Within r²SCAN, Mo7Co6 [R-3m] (uniaxially strained by +1.5% along [1-100]) is found to have a length of lattice vector c of 25.54 Å, a calculated density of 10.10 g/cm^3, a ⟨dNN⟩ of 2.456 Å, a minimum distance from Co to its nearest neighbors of 2.320 Å, a longest center-to-vertex distance in the Co coordination polyhedron of 2.920 Å and a mean transverse strain ε_trans of -0.470 %.
In4Al2P3Sb2As [R3] (biaxial ε∥ = -2.25%, (10-10) plane) was studied in HSE06, where its length of lattice vector c equals 20.53 Å, its calculated density equals 4.880 g/cm^3, its ⟨dNN⟩ equals 2.518 Å, its minimum distance from Sb to its nearest neighbors equals 2.614 Å, its longest center-to-vertex distance in the Sb coordination polyhedron equals 2.730 Å and its strain component in the direction normal to (10-10) equals 1.764 %.
Within r²SCAN, SbAlF6 [R-3] (remark: doubtful) is found to have a length of lattice vector c of 13.98 Å.
Within r²SCAN, ordered Sn0.5Ge0.5Se [R-3m] (uniaxially strained by +1% along [11-20]) is found to have a length of lattice vector c of 40.33 Å, a calculated density of 5.862 g/cm^3, a ⟨dNN⟩ of 2.892 Å, a minimum distance from Sn to its nearest neighbors of 2.975 Å, a longest center-to-vertex distance in the Sn coordination polyhedron of 2.987 Å and a mean transverse strain ε_trans of -0.272 %.
Within r²SCAN, WPtNi2Al4 [R3m] (uniaxially strained by +2.25% along [11-20]) is found to have a length of lattice vector c of 20.82 Å, a calculated density of 9.364 g/cm^3, a ⟨dNN⟩ of 2.508 Å, a minimum distance from W to its nearest neighbors of 2.585 Å, a longest center-to-vertex distance in the W coordination polyhedron of 3.060 Å and a mean transverse strain ε_trans of -0.733 %.
Ba2Ca2ZnCu [Amm2] was studied in PBEsol (remark: doubtful), where its length of lattice vector c equals 22.81 Å.
Zn6STe5 [P3m1] (biaxial ε∥ = +1.5%, (10-10) plane) was studied in HSE06, where its length of lattice vector c equals 21.27 Å, its calculated density equals 5.260 g/cm^3, its ⟨dNN⟩ equals 2.583 Å, its minimum distance from Zn to its nearest neighbors equals 2.369 Å, its longest center-to-vertex distance in the Zn coordination polyhedron equals 2.689 Å and its strain component in the direction normal to (10-10) equals -1.114 %.
ordered In0.5Ga0.5As [P3m1] (biaxial ε∥ = +2.4%, (10-10) plane) was studied in r²SCAN, where its length of lattice vector c equals 21.10 Å, its calculated density equals 5.244 g/cm^3, its ⟨dNN⟩ equals 2.553 Å, its minimum distance from In to its nearest neighbors equals 2.608 Å, its longest center-to-vertex distance in the In coordination polyhedron equals 2.694 Å and its strain component in the direction normal to (10-10) equals -1.435 %.